Simulation summary

DFT (r2SCAN) run on ZrFe4Si2 (Pnnm) finished: zirconium phonon band centre = 146 cm^-1, iron phonon band centre = 224 cm^-1, silicon phonon band centre = 325 cm^-1
r2SCAN+rVV10 run on SrSn3S4 (Pm) finished: strontium phonon band centre = 112 cm^-1, tin phonon band centre = 94 cm^-1, sulfur phonon band centre = 202 cm^-1
DFT (r2SCAN) run on NaY3SiS7 (P6_3) finished: sodium phonon band centre = 247 cm^-1, yttrium phonon band centre = 131 cm^-1, silicon phonon band centre = 393 cm^-1, sulfur phonon band centre = 246 cm^-1
DFT (r2SCAN) run on sulvanite copper niobium sulfide finished: copper phonon band centre = 128 cm^-1, niobium phonon band centre = 241 cm^-1, sulfur phonon band centre = 268 cm^-1
r2SCAN+rVV10 run on LiOH (lithium hydroxide) (P4/nmm) finished: lithium phonon band centre = 456 cm^-1, oxygen phonon band centre = 363 cm^-1, hydrogen phonon band centre = 1557 cm^-1
DFT (r2SCAN) run on barium calcium iridium oxide Ba3CaIrO6 (R-3c) finished: average phonon frequency ⟨ω⟩ = 264 cm^-1, ΘD from the first moment of the phonon DOS = 506 K, largest gap in the vibrational density of states (VDOS) = 20 cm^-1, ZPVE = 49.0 meV per atom, specific heat at constant volume at 298 K = 0.316 kJ/(kg K)
DFT (r2SCAN) run on InNbO4 (Pnc2) finished: indium phonon band centre = 171 cm^-1, niobium phonon band centre = 256 cm^-1, oxygen phonon band centre = 440 cm^-1
r2SCAN+U run on FeB2O4 (P-1) finished: iron phonon band centre = 198 cm^-1, boron phonon band centre = 834 cm^-1, oxygen phonon band centre = 579 cm^-1
r2SCAN+U run on CaNi2O3(O2) (Pmmn) finished: average phonon frequency ⟨ω⟩ = 372 cm^-1, ΘD from the first moment of the phonon DOS = 714 K, largest gap in the vibrational density of states (VDOS) = 117 cm^-1, ZPVE = 69.3 meV per atom, specific heat at constant volume at 298 K = 0.632 kJ/(kg K)
DFT (r2SCAN) run on SiO2 (silica) (C222) finished: silicon phonon band centre = 614 cm^-1, oxygen phonon band centre = 540 cm^-1
r2SCAN+rVV10 run on zirconium tin selenide ZrSn2Se4 (Pbam) finished: zirconium phonon band centre = 136 cm^-1, tin phonon band centre = 93 cm^-1, selenium phonon band centre = 135 cm^-1
r2SCAN+rVV10 run on lanthanum yttrium indium telluride LaY2In3Te6 (C2/m) finished: average phonon frequency ⟨ω⟩ = 88 cm^-1, ΘD from the first moment of the phonon DOS = 168 K, largest gap in the vibrational density of states (VDOS) = 0 cm^-1, ZPVE = 16.3 meV per atom, specific heat at constant volume at 298 K = 0.206 kJ/(kg K)
DFT (r2SCAN) run on Li2TaO3 (Immm) finished: average phonon frequency ⟨ω⟩ = 369 cm^-1, ΘD from the first moment of the phonon DOS = 709 K, largest gap in the vibrational density of states (VDOS) = 0 cm^-1, ZPVE = 68.7 meV per atom, specific heat at constant volume at 298 K = 0.467 kJ/(kg K)
DFT (r2SCAN) run on Li4Al3Ge3O12Br sodalite finished: lithium phonon band centre = 346 cm^-1, aluminum phonon band centre = 486 cm^-1, germanium phonon band centre = 303 cm^-1, oxygen phonon band centre = 498 cm^-1, bromine phonon band centre = 72 cm^-1
DFT (r2SCAN) run on scandium indium iridium oxide ScInIrO6 (P-31c) finished: scandium phonon band centre = 264 cm^-1, indium phonon band centre = 153 cm^-1, iridium phonon band centre = 201 cm^-1, oxygen phonon band centre = 450 cm^-1
r2SCAN+rVV10 run on SmOBr (samarium oxybromide) (P4/nmm) finished: samarium phonon band centre = 139 cm^-1, oxygen phonon band centre = 440 cm^-1, bromine phonon band centre = 104 cm^-1
DFT (r2SCAN) run on Ca2V2O7 (calcium pyrovanadate) (C2/m) finished: calcium phonon band centre = 212 cm^-1, vanadium phonon band centre = 418 cm^-1, oxygen phonon band centre = 423 cm^-1
r2SCAN+U+rVV10 run on CsCoCl3 (cesium cobalt trichloride) (P6_3/mmc) finished: cesium phonon band centre = 56 cm^-1, cobalt phonon band centre = 157 cm^-1, chlorine phonon band centre = 165 cm^-1
DFT (r2SCAN) run on lutetium bismuth oxide Lu3BiO3 (C2/m) finished: average phonon frequency ⟨ω⟩ = 231 cm^-1, ΘD from the first moment of the phonon DOS = 442 K, largest gap in the vibrational density of states (VDOS) = 27 cm^-1, ZPVE = 42.9 meV per atom, specific heat at constant volume at 298 K = 0.195 kJ/(kg K)
DFT (r2SCAN) run on HfFeRuSn intermetallic (F-43m) finished: hafnium phonon band centre = 137 cm^-1, iron phonon band centre = 207 cm^-1, ruthenium phonon band centre = 185 cm^-1, tin phonon band centre = 162 cm^-1
DFT (r2SCAN) run on BaY2Si3O10 (P2_1/m) finished: barium phonon band centre = 93 cm^-1, yttrium phonon band centre = 192 cm^-1, silicon phonon band centre = 589 cm^-1, oxygen phonon band centre = 483 cm^-1
DFT (r2SCAN) run on calcium magnesium indium sulfide CaMgIn4S8 (R3m) finished: calcium phonon band centre = 207 cm^-1, magnesium phonon band centre = 220 cm^-1, indium phonon band centre = 113 cm^-1, sulfur phonon band centre = 230 cm^-1
DFT (r2SCAN) run on RbCo2Se3 (Cmcm) finished: average phonon frequency ⟨ω⟩ = 140 cm^-1, ΘD from the first moment of the phonon DOS = 269 K, largest gap in the vibrational density of states (VDOS) = 8 cm^-1, ZPVE = 26.1 meV per atom, specific heat at constant volume at 298 K = 0.323 kJ/(kg K)
DFT (r2SCAN) run on DyMoO4Cl (C2/m) finished: dysprosium phonon band centre = 126 cm^-1, molybdenum phonon band centre = 305 cm^-1, oxygen phonon band centre = 432 cm^-1, chlorine phonon band centre = 166 cm^-1
DFT (r2SCAN) run on zirconium niobium oxide ZrNb3O6 (R-3) finished: zirconium phonon band centre = 228 cm^-1, niobium phonon band centre = 249 cm^-1, oxygen phonon band centre = 437 cm^-1
DFT (r2SCAN) run on Heusler LuPd2In (Fm-3m) finished: lutetium phonon band centre = 102 cm^-1, palladium phonon band centre = 93 cm^-1, indium phonon band centre = 118 cm^-1
DFT (r2SCAN) run on PbUO4 (lead uranate) (Pbcm) finished: lead phonon band centre = 65 cm^-1, uranium phonon band centre = 158 cm^-1, oxygen phonon band centre = 342 cm^-1
DFT (r2SCAN) run on magnesium indium phosphide MgIn2P2 (P6_3/mmc) finished: magnesium phonon band centre = 168 cm^-1, indium phonon band centre = 113 cm^-1, phosphorus phonon band centre = 233 cm^-1
DFT (r2SCAN) run on gadolinium oxide Gd7O12 (R-3) finished: gadolinium phonon band centre = 123 cm^-1, oxygen phonon band centre = 343 cm^-1
DFT (r2SCAN) run on MgTiIrAl (F-43m) finished: magnesium phonon band centre = 293 cm^-1, titanium phonon band centre = 258 cm^-1, iridium phonon band centre = 116 cm^-1, aluminum phonon band centre = 293 cm^-1
r2SCAN+rVV10 run on AgGaTe2 (silver gallium telluride) (R3m) finished: silver phonon band centre = 89 cm^-1, gallium phonon band centre = 138 cm^-1, tellurium phonon band centre = 106 cm^-1
DFT (r2SCAN) run on barium magnesium iridium oxide Ba3MgIrO6 (R-3c) finished: barium phonon band centre = 109 cm^-1, magnesium phonon band centre = 276 cm^-1, iridium phonon band centre = 184 cm^-1, oxygen phonon band centre = 371 cm^-1